Computed values

We ran PBEsol on HSE06 geometries on a Pt-for-Si substitution (PtSi) in beta-trisilicon tetranitride (charge -1, spin 1/2, about C1 symmetry, nucleus: Pt with 4 N at 1.97 to 2.12 Å, part of the defect and with the most spin) (remark: transition-metal guests' couplings missed their lab check; the orbital term is left out, and may be large) and found that its anisotropic ¹⁹⁵Pt hyperfine coupling constant b (A∥ = a + 2b) is 285 MHz.
When C on Si's site next to Pt on Si's site in diamond cubic Si (Fd-3m) (charge -1, spin 1/2, about Cs symmetry, nucleus: Pt with 1 C at 2.19 Å and 3 Si at 2.34 to 2.40 Å, part of the defect and with the most spin) is calculated with PBEsol on HSE06 geometries (remark: transition-metal guests' couplings missed their lab check; the orbital term is left out, and may be large), the anisotropic ¹⁹⁵Pt hyperfine coupling constant b (A∥ = a + 2b) is 144 MHz.
When a Pt-for-Zn substitution (PtZn) in wurtzite zinc(II) oxide (P63mc) (charge +1, spin 1/2, about Cs symmetry, nucleus: Pt with 5 O at 2.03 to 2.21 Å, part of the defect and with the most spin) is calculated with HSE06 (remark: transition-metal guests' couplings missed their lab check; the orbital term is left out, and may be large), the anisotropic ¹⁹⁵Pt hyperfine coupling constant b (A∥ = a + 2b) is 235 MHz.
When interstitial Pt in alpha-quartz SiO2 (P3221) (charge +1, spin 1/2, about C2 symmetry, nucleus: Pt with 2 O at 2.05 Å, part of the defect and with the most spin) is calculated with DD-PBE0 on HSE06 geometries (remark: transition-metal guests' couplings missed their lab check; the orbital term is left out, and may be large), the anisotropic ¹⁹⁵Pt hyperfine coupling constant b (A∥ = a + 2b) is 347 MHz.